Computed values

compound, symmetry, case, functional, remark, result
intermetallic Ag₂Zn₂Al(201̄) surface, C2/c, -, r²SCAN, "on (20−1), nearest to Al, at a higher saddle than the lowest, with the bond at 1.22 Å", transition-state energy for splitting CO2 in r2SCAN 0.47 eV
titanium monosulfide (TiS), P6̄m2, -, r²SCAN, -, elongation of the equilibrium shape 1; flatness of the equilibrium shape 1.01; mean surface energy of the equilibrium shape 1.65 J/m²; formation energy of a 5 nm particle -1.459 eV per atom; sphericity of the equilibrium shape 0.95; share of the equilibrium shape on {0001} 2.2 %
manganese vanadium oxide (Mn₂V₃O₈), C2/m, -, r²SCAN, -, volume 10.7 Å³/atom
Co2N, Pnnm, no spin, r²SCAN, -, energy of formation 0.21 eV/atom
intermetallic Zr₃Pd₄(43̄1̄1) surface, R3̄, -, r2SCAN+rVV10, -, surface energy 2.00 J/m2
zirconium vanadium oxide (ZrVO₄), P2/c, -, "r2SCAN+U (on a learned potential's structures, which DFT didn't relax again where its forces were small, with any size correction from that potential's own relaxations)", -, migration barrier for interstitial Cu along the easiest path 0.515 eV
strontium copper silicide (SrCu₃Si₂), P6/mmm, "(202̄1) facet, slab: large", r²SCAN, -, adsorption energy of H by r2SCAN -0.95 eV; adsorption energy of O by r2SCAN -1.70 eV; adsorption energy of H less that of O by r2SCAN 0.75 eV
rubidium zinc arsenide (Rb₂Zn₅As₄), Cmcm, (100) facet, RPBE, relaxed again to a volume 10% larger than its try's, adsorption energy of H by RPBE 0.39 eV
D8m pentatungsten trisilicide(111) surface, -, -, r²SCAN, -, surface energy 2.13 J/m2
copper palladium telluride (CuPdTe₄), P2/m, (111) facet, r2SCAN+rVV10, -, work function 4.69 eV
intermetallic TbAg₈Al₄(211) surface, I4/mmm, -, r²SCAN, perhaps lowered by a distortion, surface energy 0.99 J/m2
intermetallic BaPt, P6₃/mmc, interstitial H (Hᵢ), r2SCAN+rVV10, -, binding energy of one added H atom 0.19 eV; volume that one added H atom takes up 7.7 Å³; change of the cell's net moment with one H atom added 0.00 μB